DFT results

GGA-PBEsol run on CdF2, sheet, +0.8% uniaxial strain along a shortest lattice vector finished: electron effective mass = 0.56 mₑ